First-principles data

formula & case & functional & ⁶⁹Ga quadrupole coupling constant [MHz] & atomic spin population (Voronoi partitioning) [electrons] \\
\hline
hexagonal gallium nitride & Sc–vacancy defect pair ($\mathrm{Sc_{Ga}}$–$\mathrm{V_{Ga}}$), charge 0, spin 3/2, about Cs symmetry, nucleus: Ga with 4 N at 1.93 to 1.94 Å, 1.94 Å from the atom with the most spin, mean of 2 alike & DD-PBE0 on HSE06 geometries & 7.91 & -0.001 \\